| crystal | space group | system | functional | formation energy [eV] |
|---|---|---|---|---|
| orthorhombic Al6 As2 In1 P5 | Imm2 | neutral P-on-As antisite (P_As) (next to 2 Al and 2 In), relative to the pure elements, supercell of 28 atoms | DFT-PBEsol | -0.23 |